| crystal | system | functional | remark | result |
|---|---|---|---|---|
| α-cristobalite SiO2(101) with a single-silanol surface concentration of 4.9 × 10¹⁴ cm⁻² | reaction Mg-O-H* + Ti(OMe)4 → Mg-O-Ti(OMe)3* + MeOH (next cycle's ligand exchange; following O-H* + MgCp2 → O-Mg(C5H5)* + CpH and then O-Mg(C5H5)* + H2O → O-Mg(OH)* + CpH; the grafted Mg is bonded to two O and one OH of the surface), simulation cell of area 1.63 nm² | r2SCAN+rVV10 | the starting surface has a lower form | post-reaction bond distance R(Ti-O) of the newly formed bond 1.72 angstrom |
| hydroxylated MgO(111) (bridging OH coverage 13.1 nm⁻²) | reaction O-H* + TiCl4 → O-TiCl3* + HCl (first ligand exchange), surface supercell of 0.91 nm² | r2SCAN+rVV10 | - | Ti-O internuclear distance across the new bond in the optimized product structure 1.77 angstrom |